Simulation summary

Ti5Au2Al (space group I4/mmm) by EAM (force field) => lowest optical phonon at the zone centre (negative if imaginary) 79.77 cm⁻¹
Tl4ZnHgSn2S8 (space group P2) by PET-OMat-S (machine-learned potential) => formation energy -0.41 eV per atom
YCu2Zn3 (space group P6/mmm), substitutional Au impurity at the Cu site (AuCu), 1 out of 12 by DFT-r2SCAN => lattice constant a 5.130 Å, lattice constant c 4.170 Å, mean distance from the doped site to its 6 nearest neighbours 2.631 Å, change in volume per atom 1.319 %
MgVO3 (space group Cmcm) by DFT-HSE06 => net magnetic moment 0.20 μB per atom